Simulation summary

1. Sr2Zn3Sn (space group Fmmm): r2SCAN colour parameter L* 80, CIELAB red-green coordinate a* 0.00, b* 26, chroma (C*ab) 26
2. Ca4Rh2Zn3 (space group #12): r2SCAN colour parameter L* 76, CIELAB red-green coordinate a* 3, b* 5, chroma (C*ab) 6